Q: What does transition-state theory on rev-vdW-DF2//r²SCAN+rVV10 give for the reaction RuCpEt(CO)2 → C9H9O2Ru* + H* (by C-H scission, on the surface's metal atoms; RuCpEt(CO)2 = dicarbonyl(cyclopentadienyl)(ethyl)ruthenium) on clean distorted cubic-phase TaN(100) (1.54 nm² cell, gas at 10 Pa) (remark: this method missed its lab check on sticking probabilities; a structure isn't fully relaxed; assumes that the H is carried off; its electronic state is in doubt; the ideal slab's distortion is peculiar to this cell; with estimated vibrations)?
A: The log10 of the net rate per site in s⁻¹, ignoring competing reactions (150 °C) is -2.2, the log10 of the net rate per site in s⁻¹, ignoring competing reactions (250 °C) is 0.7, the log10 of the net rate per site in s⁻¹, ignoring competing reactions (350 °C) is 2.7 and the log10 of the net rate per site in s⁻¹, ignoring competing reactions (450 °C) is 3.8.

Task: estimate the transition-state theory on rev-vdW-DF2//r²SCAN+rVV10 result for the reaction [C4H9S]* + MoO2Br2 → Br* + [C4H9S]MoO2Br* at a full inhibitor layer of butanethiol (bound by BuSH → C4H9S* + ½ H2; 5.6 per nm²), less one molecule per cell, on pristine TiN(100) (1.78 nm² cell, gas at 10 Pa) (remark: not checked against measurements; a higher saddle may lie on the way; from a constrained structure, not a true saddle; in the adsorbed product the ligand only bridges to the surface; its electronic state is in doubt; other bonds change too; the product can fall back, so it assumes a further step that takes 1 s; the reference layer relaxed to a lower form; the top is only an upper limit; the top may be a constrained point on the way into the layer; the top of the way in, as none of the reaction's own was located; with estimated vibrations).
Answer: log10 of the net rate per site in s⁻¹, ignoring competing reactions (250 °C) -5.5 and log10 of the net rate per site in s⁻¹, ignoring competing reactions (400 °C) -4.7

Q: What does transition-state theory on rev-vdW-DF2//r²SCAN+rVV10 give for the reaction C4H9S* → C4H8 + S* + H* at a full inhibitor layer of butanethiol (bound by BuSH + NH2* → C4H9S* + NH3; 3.8 per nm²) on aminated m-HfO2(001) with 3.8 bridging NH2/nm² and 3.8 bridging OH/nm² (1.06 nm² cell) (remark: r2SCAN+rVV10 missed its lab check on layers' densities and losses; a higher saddle may lie on the way; other bonds change too; the slab has a lower form; with estimated vibrations)?
A: The log10 of the net rate per site in s⁻¹, ignoring competing reactions (150 °C) is -18.9, the log10 of the net rate per site in s⁻¹, ignoring competing reactions (250 °C) is -12.7, the log10 of the net rate per site in s⁻¹, ignoring competing reactions (350 °C) is -8.4 and the log10 of the net rate per site in s⁻¹, ignoring competing reactions (450 °C) is -5.4.

Q: What does transition-state theory on optB88-vdW//r²SCAN+rVV10 give for the reaction Hf(NMe2)4 → C8H23HfN4* + H* (by C-H scission; Hf(NMe2)4 = tetrakis(dimethylamido)hafnium) at a full inhibitor layer of butyl(dimethylamino)dimethylsilane (bound by SiMe2(nBu)(NMe2) → SiC8H20N* + ½ H2; 1.9 per nm²), less one molecule per cell, on bare Ru(0001) surface (1.57 nm² cell, gas at 10 Pa) (remark: not checked against measurements; a higher saddle may lie on the way; an unconfirmed saddle; no path to this product was searched; the inhibitors move aside, over an unknown barrier; with estimated vibrations)?
A: The log10 of the net rate per site in s⁻¹, ignoring competing reactions (150 °C) is 4.1, the log10 of the net rate per site in s⁻¹, ignoring competing reactions (250 °C) is 4.1 and the log10 of the net rate per site in s⁻¹, ignoring competing reactions (350 °C) is 4.0.

Task: estimate the transition-state theory on rev-vdW-DF2//r²SCAN+rVV10 result for the reaction Mo(PhEt)2 → Mo(PhEt)* + PhEt (Mo(PhEt)2 = bis(ethylbenzene)molybdenum) on bare amorphous Al2O3 surface (1.11 nm² cell, gas at 10 Pa) (remark: this method missed its lab check on sticking probabilities; a lower path may exist; crowded by its periodic images; from a constrained structure, not a true saddle; includes a rearrangement of the surface; one patch of a glass that a learned potential made; with estimated vibrations).
Answer: log10 of the net rate per site in s⁻¹, ignoring competing reactions (150 °C) -5.1, log10 of the net rate per site in s⁻¹, ignoring competing reactions (250 °C) -2.9, log10 of the net rate per site in s⁻¹, ignoring competing reactions (350 °C) -3.0 and log10 of the net rate per site in s⁻¹, ignoring competing reactions (450 °C) -3.1

Q: What does transition-state theory on optB88-vdW//r²SCAN+rVV10 give for the reaction [C6H5FN]* + MoCl5 → Cl* + [C6H5FN]MoCl4* at a full inhibitor layer of FC6H4NH2 (bound by FC6H4NH2 → C6H5NF* + ½ H2; 2.7 per nm²) on bare W(110) surface (1.48 nm² cell, gas at 10 Pa) (remark: not checked against measurements; each molecule is taken to wait as the bound ion; from a constrained structure, not a true saddle; the adsorbed precursor is ionized, so this holds only at about one per cell; the product can fall back, so it assumes a further step that takes 1 s; with estimated vibrations)?
A: The log10 of the net rate per site in s⁻¹, ignoring competing reactions (250 °C) is -0.2, the log10 of the net rate per site in s⁻¹, ignoring competing reactions (400 °C) is -1.9 and the log10 of the net rate per site in s⁻¹, ignoring competing reactions (550 °C) is -4.2.

Task: estimate the transition-state theory on optB88-vdW//r²SCAN+rVV10 result for the reaction MoOF3* + H2 → MoHOF2* + HF on disordered RuO2 layer on Ru(0001), with 3.8 OH per nm² (a model of ruthenium's native oxide), carrying the product of O-H* + MoOF4 → O-MoOF3* + HF (1.57 nm² cell, gas at 10 Pa) (remark: not checked against measurements; its electronic state is in doubt; one patch of a glass that a learned potential made).
Answer: log10 of the net rate per site in s⁻¹, ignoring competing reactions (150 °C) -15.6, log10 of the net rate per site in s⁻¹, ignoring competing reactions (250 °C) -12.1, log10 of the net rate per site in s⁻¹, ignoring competing reactions (350 °C) -9.8 and log10 of the net rate per site in s⁻¹, ignoring competing reactions (450 °C) -8.1

Task: estimate the transition-state theory on rev-vdW-DF2//r²SCAN+rVV10 result for the reaction Co(C5H5)* + H2 → CoH(C5H5)* + H* (with that H on an atom that held the fragment) on amorphous Si3N4 with 4.3 NH2 and 4.3 NH per nm², carrying the product of N-H* + CoCp2 → N-Co(C5H5)* + CpH (1.16 nm² cell, gas at 10 Pa) (remark: not checked against measurements; a bond of the adsorbed molecule is much longer than in the gas; includes a rearrangement of the surface; its edge-sharing tetrahedra may be unusually reactive; one patch of a glass that a learned potential made; the precursor's own reaction is doubtful; the product can fall back, so it assumes a further step that takes 1 s; the reference surface relaxed to a lower form; the slab has a lower form).
Answer: log10 of the net rate per site in s⁻¹, ignoring competing reactions (150 °C) -6.6, log10 of the net rate per site in s⁻¹, ignoring competing reactions (250 °C) -7.3, log10 of the net rate per site in s⁻¹, ignoring competing reactions (350 °C) -7.9 and log10 of the net rate per site in s⁻¹, ignoring competing reactions (450 °C) -8.3

Q: What does transition-state theory on r²SCAN+rVV10 give for the reaction O-H* + Ru(acac)2(CO)2 → O-Ru(acac)(CO)2* + Hacac (Ru(acac)2(CO)2 = bis(acetylacetonato)dicarbonylruthenium) at a full inhibitor layer of (dimethylamino)trimethylsilane (bound by SiMe3(NMe2) + H* → SiC3H9* + C2H7N; 2.8 per nm²), less one molecule per cell, on amorphous SiO2 with 4.1 OH/nm² (1.45 nm² cell, gas at 10 Pa) (remark: not checked against measurements; crowded by its periodic images; from a constrained structure, not a true saddle; one patch of a glass that a learned potential made; the slab has a lower form; the top may be a constrained point on the way into the layer; with estimated vibrations)?
A: The log10 of the net rate per site in s⁻¹, ignoring competing reactions (150 °C) is -7.8, the log10 of the net rate per site in s⁻¹, ignoring competing reactions (250 °C) is -6.6 and the log10 of the net rate per site in s⁻¹, ignoring competing reactions (350 °C) is -6.1.

Q: What does transition-state theory on rev-vdW-DF2//r²SCAN+rVV10 give for the reaction Ru(tmm)(CO)3 → Ru(tmm)(CO)2* + CO (Ru(tmm)(CO)3 = tricarbonyl(trimethylenemethane)ruthenium) at a full inhibitor layer of butylphosphonic acid (bound by BuPO3H2 + OH* → PC4H10O3* + H2O; 4.7 per nm²) on amorphous Ta2O5 with 4.7 OH per nm² (1.27 nm² cell, gas at 10 Pa) (remark: not checked against measurements; a structure isn't fully relaxed; from a constrained structure, not a true saddle; one patch of a glass that a learned potential made; other bonds change too; the final products' energy is unknown; the inhibitors move aside, over an unknown barrier; the slab has a lower form; with estimated vibrations)?
A: The log10 of the net rate per site in s⁻¹, ignoring competing reactions (150 °C) is -114.8, the log10 of the net rate per site in s⁻¹, ignoring competing reactions (250 °C) is -93.0 and the log10 of the net rate per site in s⁻¹, ignoring competing reactions (350 °C) is -78.2.

Task: estimate the transition-state theory on optB88-vdW//r²SCAN+rVV10 result for the reaction MoCl5 → MoCl4* + Cl* at a full inhibitor layer of bis(dimethylamino)dimethylsilane (bound by SiMe2(NMe2)2 + H* → SiC4H12N* + C2H7N; 2.0 per nm²), less one molecule per cell, on model native oxide of Mo: a-MoO3, 4.1 OH nm⁻² (1.46 nm² cell, gas at 10 Pa) (remark: not checked against measurements; a surface atom is drawn up, over an unknown barrier; one patch of a glass that a learned potential made; the product can fall back, so it assumes a further step that takes 1 s; the reference layer relaxed to a lower form; the top may be a constrained point on the way into the layer; with estimated vibrations).
Answer: log10 of the net rate per site in s⁻¹, ignoring competing reactions (250 °C) -1.7, log10 of the net rate per site in s⁻¹, ignoring competing reactions (400 °C) -3.7 and log10 of the net rate per site in s⁻¹, ignoring competing reactions (550 °C) -5.4

Task: estimate the transition-state theory on HSE06-D3(BJ)//r²SCAN+rVV10 result for the reaction RuCp2 → Ru(C5H5)* + C5H5* (opening one of the surface's Si-Si bonds; RuCp2 = bis(cyclopentadienyl)ruthenium) on Cl/Si(100)-(2×1) at one Cl per dimer atom (1.18 nm² cell, gas at 10 Pa) (remark: r2SCAN+rVV10 missed its lab check on sticking probabilities; the product can fall back, so it assumes a further step that takes 1 s; with estimated vibrations).
Answer: log10 of the net rate per site in s⁻¹, ignoring competing reactions (150 °C) -48.7, log10 of the net rate per site in s⁻¹, ignoring competing reactions (250 °C) -41.9, log10 of the net rate per site in s⁻¹, ignoring competing reactions (350 °C) -37.3 and log10 of the net rate per site in s⁻¹, ignoring competing reactions (450 °C) -33.9

Q: What does transition-state theory on r²SCAN+rVV10 give for the reaction HfCl4 → HfCl3* + Cl* at a full inhibitor layer of imidazole (bound by imidazole → C3H3N2* + ½ H2; 6.1 per nm²), less one molecule per cell, on bare Cu(111) surface (1.48 nm² cell, gas at 10 Pa) (remark: not checked against measurements; the product can fall back, so it assumes a further step that takes 1 s; with estimated vibrations)?
A: The log10 of the net rate per site in s⁻¹, ignoring competing reactions (150 °C) is -16.7, the log10 of the net rate per site in s⁻¹, ignoring competing reactions (250 °C) is -15.8 and the log10 of the net rate per site in s⁻¹, ignoring competing reactions (350 °C) is -15.2.

Q: What does transition-state theory on r²SCAN+rVV10 give for the reaction C3H9Si* → CH3* + C2H6Si* at a full inhibitor layer of chlorotrimethylsilane (bound by SiMe3Cl → SiC3H9* + Cl*; 2.0 per nm²) on bare Mo(110) surface (1.54 nm² cell) (remark: this method missed its lab check on layers' densities and losses; faster ways of decomposing weren't searched; the product can fall back, so it assumes a further step that takes 1 s; the products may lie far above their lowest places; with estimated vibrations)?
A: The log10 of the net rate per site in s⁻¹, ignoring competing reactions (150 °C) is -0.7, the log10 of the net rate per site in s⁻¹, ignoring competing reactions (250 °C) is -0.7, the log10 of the net rate per site in s⁻¹, ignoring competing reactions (350 °C) is -0.6 and the log10 of the net rate per site in s⁻¹, ignoring competing reactions (450 °C) is -0.6.

Task: estimate the transition-state theory on optB88-vdW//r²SCAN+rVV10 result for the reaction MoF6 → MoF5* + F* on hydroxylated (0001) surface of wurtzite ZnO with 5.6 bridging OH groups per nm² (1.08 nm² cell, gas at 10 Pa) (remark: r2SCAN+rVV10 missed its lab check on sticking probabilities; includes a rearrangement of the surface; other bonds change too; the polar slab has an unscreened field; the product can fall back, so it assumes a further step that takes 1 s).
Answer: log10 of the net rate per site in s⁻¹, ignoring competing reactions (150 °C) 3.5, log10 of the net rate per site in s⁻¹, ignoring competing reactions (250 °C) 3.0, log10 of the net rate per site in s⁻¹, ignoring competing reactions (350 °C) 2.7 and log10 of the net rate per site in s⁻¹, ignoring competing reactions (450 °C) 2.4

Task: estimate the transition-state theory on r²SCAN+rVV10 result for the reaction [C2H3O2]* + CoCp2 → C5H5* + [C2H3O2]Co(C5H5)* (CoCp2 = bis(cyclopentadienyl)cobalt) at a full inhibitor layer of acetic acid (bound by AcOH → C2H3O2* + ½ H2; 6.8 per nm²) on bare Co(0001) surface (1.47 nm² cell, gas at 10 Pa) (remark: not checked against measurements; a structure isn't fully relaxed; from a constrained structure, not a true saddle; the final products' energy is unknown; with estimated vibrations).
Answer: log10 of the net rate per site in s⁻¹, ignoring competing reactions (150 °C) -41.0, log10 of the net rate per site in s⁻¹, ignoring competing reactions (250 °C) -33.4 and log10 of the net rate per site in s⁻¹, ignoring competing reactions (350 °C) -28.2

Task: estimate the transition-state theory on r²SCAN+rVV10 result for the reaction Ru(acac)2(CO)2 → Ru(acac)(CO)2* + acac* (Ru(acac)2(CO)2 = bis(acetylacetonato)dicarbonylruthenium) on amorphous TiO2 with 4.1 OH/nm² (1.46 nm² cell, gas at 10 Pa) (remark: this method missed its lab check on sticking probabilities; a lower, reacted state exists; one patch of a glass that a learned potential made; the product can fall back, so it assumes a further step that takes 1 s; the saddle may be that of another motion).
Answer: log10 of the net rate per site in s⁻¹, ignoring competing reactions (150 °C) -5.6, log10 of the net rate per site in s⁻¹, ignoring competing reactions (250 °C) -7.9, log10 of the net rate per site in s⁻¹, ignoring competing reactions (350 °C) -9.4 and log10 of the net rate per site in s⁻¹, ignoring competing reactions (450 °C) -10.5

Q: What does transition-state theory on r²SCAN+rVV10 give for the reaction C6H6N* + H2 → aniline + H* at a full inhibitor layer of aniline (bound by aniline → C6H6N* + H*; 4.5 per nm²) on clean (001) surface of C54-type TiSi2 (1.57 nm² cell, gas at 10 Pa) (remark: this method missed its lab check on layers' densities and losses; other bonds change too; the loss may only thin the layer; the slab has a lower form)?
A: The log10 of the net rate per site in s⁻¹, ignoring competing reactions (150 °C) is -10.1, the log10 of the net rate per site in s⁻¹, ignoring competing reactions (250 °C) is -6.8, the log10 of the net rate per site in s⁻¹, ignoring competing reactions (350 °C) is -5.0 and the log10 of the net rate per site in s⁻¹, ignoring competing reactions (450 °C) is -3.9.

Task: estimate the transition-state theory on optB88-vdW//r²SCAN+rVV10 result for the reaction C3H9OSi* + H2O → C3H10OSi + OH* at a full inhibitor layer of (dimethylamino)trimethylsilane (bound by SiMe3(NMe2) + H* → SiC3H9* + C2H7N; 2.8 per nm²) on wurtzite CoO(0001) with 5.7 bridging OH per nm² (a model of native cobalt oxide) (1.40 nm² cell, gas at 10 Pa) (remark: r2SCAN+rVV10 missed its lab check on layers' densities and losses; a higher saddle may lie on the way; includes a rearrangement of the surface; the saddle may be that of another motion; the top comes before the co-reactant splits; this method nearly closes the oxide's gap).
Answer: log10 of the net rate per site in s⁻¹, ignoring competing reactions (150 °C) -4.1, log10 of the net rate per site in s⁻¹, ignoring competing reactions (250 °C) -3.1, log10 of the net rate per site in s⁻¹, ignoring competing reactions (350 °C) -2.5 and log10 of the net rate per site in s⁻¹, ignoring competing reactions (450 °C) -2.1

Task: estimate the transition-state theory on rev-vdW-DF2//r²SCAN+rVV10 result for the reaction Mo(PhEt)2 → Mo(PhEt)* + PhEt (Mo(PhEt)2 = bis(ethylbenzene)molybdenum) on 4H-SiC(0001) with 1 ML of OH (one atop each surface Si) (0.98 nm² cell, gas at 10 Pa) (remark: this method missed its lab check on sticking probabilities; a lower path may exist; an electron probably moves on adsorption; crowded by its periodic images; on the hexagonally stacked one of this polytype's two terraces; the path was followed in a higher electronic state; the saddle covers only part of the step; the saddle may be that of another motion).
Answer: log10 of the net rate per site in s⁻¹, ignoring competing reactions (150 °C) -20.6, log10 of the net rate per site in s⁻¹, ignoring competing reactions (250 °C) -16.9, log10 of the net rate per site in s⁻¹, ignoring competing reactions (350 °C) -14.3 and log10 of the net rate per site in s⁻¹, ignoring competing reactions (450 °C) -12.4